1. ScInCdSe₃ (scandium indium cadmium selenide) (No. 63): TM mean electron mass 0.50 m_e
2. As1 K1 S2 (No. 164): WC mean electron mass 0.20 m_e
3. RbCsAg3AuAs2 (Cm): r2SCAN+SOC mean electron mass 0.38 m_e
4. CsAuH₂ (cesium gold hydride) (No. 166): PBEsol (remark: doubtful: it relaxed to a cell whose proportions differ from the given one's by over 8%) mean electron mass 0.55 m_e
5. Ga6 N8 Si1 Zn1 (No. 111): PBEsol mean electron mass 0.18 m_e
6. Pb1 Se1 Sn4 Te4 (No. 107): PBEsol (remark: doubtful: the gap is so narrow that the bands may be inverted) mean electron mass 0.18 m_e
7. Li2AlBS4 (I-4): WC mean electron mass 0.44 m_e
8. Cd4 S1 Te3 (No. 25): r2SCAN+D3(BJ)-ATM mean electron mass 0.10 m_e
9. Ti3Pt3Ge2Pb (I-4m2): PBEsol (remark: doubtful) mean electron mass 0.59 m_e
10. Zr2TiS3H3Cl3 (Cm): HSE06+D3(BJ) mean electron mass 1.35 m_e
11. AgGeNO (Pmc21): PBEsol mean electron mass 0.42 m_e
12. K2AcLaSe4 (P2/m): r2SCAN (remark: doubtful) mean electron mass 0.64 m_e
13. Be2PN3 (Cmc21): optB86b-vdW mean electron mass 0.58 m_e
14. GaAl2B2As5 (R3m): mTASK mean electron mass 0.21 m_e
15. Mg5 S2 Se1 Te2 (No. 160): r2SCAN mean electron mass 0.26 m_e
16. C2FNO (P-1): rVV10 (remark: doubtful) mean electron mass 4.13 m_e
17. Pb3SnS2Se2 (Cmmm): HSE06 (remark: doubtful: the gap is so narrow that the bands may be inverted) mean electron mass 0.15 m_e
18. B2 N1 P1 (No. 31): HSEsol (remark: doubtful) mean electron mass 0.36 m_e
19. calcium iron hydride (No. 225): r2SCAN mean electron mass 1.08 m_e
20. I1 In1 O6 Sr1 (No. 149): GAM mean electron mass 0.46 m_e
21. Ga1 La1 O1 Se2 (No. 39): HSE06 mean electron mass 1.20 m_e
22. GaAl₄P₅ (gallium aluminum phosphide) (No. 82): AM05 (remark: doubtful) mean electron mass 0.33 m_e
23. InAl4P5 (R3m): vdW-DF3-opt2 mean electron mass 0.34 m_e
24. Ga2 Po1 Se4 (No. 87): LDA mean electron mass 0.20 m_e